compound  space group  case  theory  remark  E_f [eV]
Cs4KCuO2Se  P4/mmm, No. 123  neutral Cs_K center, 36-site supercell, all Δμ = 0 relative to the elemental phases  r2SCAN+D3(BJ)  -  0.0
Ti2TaSb  P42/mmc  neutral Sb-on-Ta antisite, 32-atom cell, from the pure elements  hybrid DFT (HSE06)  doubtful: it includes the strain energy of another functional's geometry  -0.3
Ca2SnBiO6  R3, No. 146  neutral Bi_Ca center (site 2 of 2), 30-site supercell, all Δμ = 0 relative to the elemental phases  mBEEF  doubtful: it includes the strain energy of another functional's geometry  4.1
CsLiMnTe2  I-4m2, No. 119  neutral Li_i center, 45-site supercell, all Δμ = 0 relative to the elemental phases  DFT-PBEsol  not the ground state  -0.1
Ca2ZrPbO6  R3, No. 146  neutral Pb_i center, 40-site supercell, all Δμ = 0 relative to the elemental phases  vdW-DF-C09  doubtful: it includes the strain energy of another functional's geometry  3.8
Ta5W2  R-3m, No. 166  neutral V_W center, W-rich case, periodic cell with 28 atoms  r2SCAN+SOC  doubtful: it includes the strain energy of another functional's geometry  3.3
In3Ga4AsSb6  P1, No. 1  neutral V_Sb center (site 2 of 6), 28-site supercell, all Δμ = 0 relative to the elemental phases  WC  doubtful: it includes the strain energy of another functional's geometry  2.1
NbW3  P4_2/mmc, No. 131  neutral V_W center (12-fold site), Nb-rich case, periodic cell with 32 atoms  hybrid DFT (HSE06)  doubtful: it includes the strain energy of another functional's geometry  4.0
TiNbMo6  Amm2  neutral Mo vacancy (site 4 of 4), 32-atom cell, from the pure elements  r2SCAN+SOC  doubtful: it includes the strain energy of another functional's geometry  3.3
Y2Rh3Cu  R-3m  neutral Cu vacancy, 24-atom cell, from the pure elements  rev-vdW-DF2  doubtful: it includes the strain energy of another functional's geometry  2.0
Na5H4F  R-3m, No. 166  neutral Na_i center, 30-site supercell, all Δμ = 0 relative to the elemental phases  PBEsol+D3(BJ)  doubtful: it includes the strain energy of another functional's geometry  2.8
CaFe2Ni3  P6/mmm  neutral Fe vacancy, 36-atom cell, from the pure elements  BEEF-vdW  doubtful: it includes the strain energy of another functional's geometry  0.6
Ca2ZnNSb  P4/mmm, No. 123  neutral V_Zn center, 30-site supercell, all Δμ = 0 relative to the elemental phases  DFT (LDA)  doubtful: it includes the strain energy of another functional's geometry  0.8
Sc7CoCl12  R-3, No. 148  neutral Cl_i center, 40-site supercell, all Δμ = 0 relative to the elemental phases  MACE-MPA-0 (machine-learned potential)  -  -1.2
InSb5Te9  P1  neutral Sb-on-Te antisite (site 5 of 9), 30-atom cell, from the pure elements  HSE06+D3(BJ)  doubtful: it includes the strain energy of another functional's geometry  1.1
Zr3TiNb2N6  P1, No. 1  neutral V_Zr center (site 3 of 3), 24-site supercell, all Δμ = 0 relative to the elemental phases  DFT-PBEsol  -  2.8
Cd6S5Se  C222, No. 21  neutral Se_S center (site 2 of 3), 24-site supercell, all Δμ = 0 relative to the elemental phases  DFT (LDA)  -  0.3
RuPdGa2  Fm-3m, No. 225  neutral Pd_Ga center, 32-site supercell, all Δμ = 0 relative to the elemental phases  hybrid DFT (HSE06)  doubtful: it includes the strain energy of another functional's geometry  0.3
InAl3Sb4  I-42m  neutral In-on-Al antisite (site 2 of 2), 32-atom cell, from the pure elements  DFT (r2SCAN)  -  0.2
Sr3Cu2Sn7  P2/m, No. 10  neutral V_Sn center (site 3 of 4), 24-site supercell, all Δμ = 0 relative to the elemental phases  PET-MAD-S 1.6 (machine-learned potential)  -  0.7
Sr3Ga3N5  P-1, No. 2  neutral V_Ga center (site 1 of 3), 44-site supercell, all Δμ = 0 relative to the elemental phases  DFT-PBEsol  -  5.4
Y8SbAs3Te4  R-3m, No. 166  neutral H_i center, 32-site supercell, all Δμ = 0 relative to the elemental phases  PET-OMAD-S (machine-learned potential)  -  0.0
MgSc4Ag5  P4/mmm, No. 123  neutral V_Ag center (site 3 of 3), 40-site supercell, all Δμ = 0 relative to the elemental phases  SOGGA11  doubtful: it includes the strain energy of another functional's geometry  0.9
In2Ga3AsSb4  Imm2, No. 44  neutral In_Sb center (site 3 of 4), 30-site supercell, all Δμ = 0 relative to the elemental phases  DFT-PBEsol  -  1.3